| formula | system | theory | remark | base-10 logarithm of the uptake rate on Mo(110) relative to Si₃N₄ at 150 °C | base-10 logarithm of the uptake rate on Mo(110) relative to Si₃N₄ at 250 °C | base-10 logarithm of the uptake rate on Mo(110) relative to Si₃N₄ at 350 °C |
|---|---|---|---|---|---|---|
| bare Mo(110) surface versus an amorphous Si₃N₄ surface with 4.3 NH₂ per nm² and 4.3 NH per nm² | initial uptake of tricarbonyl(cycloheptatriene)molybdenum after the inhibitor (dimethylamino)trimethylsilane (100 Pa; a full layer wherever it stays), precursor at 10 Pa | transition-state theory on rev-vdW-DF2//r²SCAN+rVV10 (no better than guessing on published processes) | this method missed its lab check on sticking probabilities; first steps on ideal surfaces, not a film's selectivity; one patch of a glass that a learned potential made; the slab has a lower form; this approach missed its lab check on selectivity; uptake on Mo(110) is rough | 6.9 | 5.1 | 3.9 |